Task: estimate the r²SCAN+rVV10 on rev-vdW-DF2 geometries result for an ordered monolayer of the phosphonic acid C18H39O3P (R-PO(OH)2 → RPO3H* + ½ H2, R = octadecyl) on bare Cu(100) surface (remark: not checked against measurements; a small difference, which magnifies errors).
Answer: reaction energy per additional molecule as coverage goes from 3.94 to 4.51 nm⁻² (negative if favourable) -4.5 eV

Q: What does optB88-vdW//r²SCAN+rVV10 give for an inhibitor layer of hexanethiol (bound by HexSH → C6H13* + S* + ½ H2) on clean Mo(110) surface (1.54 nm² cell) (remark: r2SCAN+rVV10 missed its lab check on layers' densities and losses; the first product reacted further; this form may be reached only by further steps)?
A: The stepwise reaction energy per added molecule for a coverage increase from 0 to 0.7 molecules/nm² is -4.43 eV, the stepwise reaction energy per added molecule for a coverage increase from 0.7 to 1.3 molecules/nm² is -4.53 eV, the stepwise reaction energy per added molecule for a coverage increase from 1.3 to 2 molecules/nm² is -3.99 eV, the stepwise reaction energy per added molecule for a coverage increase from 2 to 2.6 molecules/nm² is -3.81 eV and the stepwise reaction energy per added molecule for a coverage increase from 2.6 to 3.3 molecules/nm² is -2.92 eV.

Task: estimate the r²SCAN+rVV10 result for an inhibitor layer of bis(dimethylamino)dimethylsilane (bound by SiMe2(NMe2)2 → SiC6H17N2* + ½ H2) on clean Ru(0001) surface (1.57 nm² cell) (remark: this method missed its lab check on layers' densities and losses).
Answer: stepwise reaction energy per added molecule for a coverage increase from 0 to 0.6 molecules/nm² -2.20 eV, stepwise reaction energy per added molecule for a coverage increase from 0.6 to 1.3 molecules/nm² -1.40 eV, stepwise reaction energy per added molecule for a coverage increase from 1.3 to 1.9 molecules/nm² -0.79 eV and stepwise reaction energy per added molecule for a coverage increase from 1.9 to 2.5 molecules/nm² 0.69 eV

Q: What does BEEF-vdW on rev-vdW-DF2 geometries give for an ordered monolayer of the thiol C8H18S (R-SH → RS* + H*, R = octyl, H* on a surface anion) on bare AlN(10-10) (remark: not checked against measurements; a small difference, which magnifies errors)?
A: The reaction energy per additional molecule as coverage goes from 2.59 to 3.24 nm⁻² (negative if favourable) is -3.7 eV and the reaction energy per additional molecule as coverage goes from 3.24 to 4.32 nm⁻² (negative if favourable) is -3.0 eV.

Task: estimate the ωB97M-V//r²SCAN+rVV10 result for an inhibitor layer of hexafluoroacetylacetone (enol) (bound by Hhfac + OH* → C5HO2F6* + H2O) on SiOCH, modeled as methylated amorphous SiO₂ with 2.8 Si-CH₃ and 1.4 OH per nm² (1.45 nm² cell) (remark: r2SCAN+rVV10 missed its lab check on layers' densities and losses; another form might fill its gaps; one patch of a glass that a learned potential made; the slab may have a lower form; this layer may not form).
Answer: stepwise reaction energy per added molecule for a coverage increase from 0 to 0.7 molecules/nm² -0.07 eV and stepwise reaction energy per added molecule for a coverage increase from 0.7 to 1.4 molecules/nm² 0.82 eV

Task: estimate the optB88-vdW//r²SCAN+rVV10 result for an inhibitor layer of butylphosphonic acid (bound by BuPO3H2 + OH* → PC4H10O3* + H2O) on a-Al₂O₃ (7.2 OH/nm²) (1.11 nm² cell) (remark: r2SCAN+rVV10 missed its lab check on layers' densities and losses; one patch of a glass that a learned potential made; the slab has a lower form).
Answer: stepwise reaction energy per added molecule for a coverage increase from 5.4 to 6.3 molecules/nm² 3.69 eV

Q: What does HSE06-D3(BJ)//r²SCAN+rVV10 give for an inhibitor layer of (3-aminopropyl)triethoxysilane (bound by APTES → SiC9H22NO3* + H*, opening a bond of the surface) on amorphous Si₃N₄, surface groups: 4.3 NH₂/nm² + 4.3 NH/nm² (1.16 nm² cell) (remark: r2SCAN+rVV10 missed its lab check on layers' densities and losses; one patch of a glass that a learned potential made; sensitive to the site; the slab has a lower form; this layer may not form)?
A: The stepwise reaction energy per added molecule for a coverage increase from 0 to 0.9 molecules/nm² is -1.72 eV, the stepwise reaction energy per added molecule for a coverage increase from 0.9 to 1.7 molecules/nm² is -1.82 eV and the stepwise reaction energy per added molecule for a coverage increase from 1.7 to 2.6 molecules/nm² is -0.82 eV.

Q: What does RPBE//r²SCAN+rVV10 give for an inhibitor layer of butylphosphonic acid (bound by BuPO3H2 → PC4H10O3* + ½ H2) on clean W(110) surface (1.48 nm² cell) (remark: r2SCAN+rVV10 missed its lab check on layers' densities and losses; its electronic state is in doubt)?
A: The stepwise reaction energy per added molecule for a coverage increase from 4.7 to 5.4 molecules/nm² is 0.96 eV and the stepwise reaction energy per added molecule for a coverage increase from 5.4 to 6.1 molecules/nm² is 4.04 eV.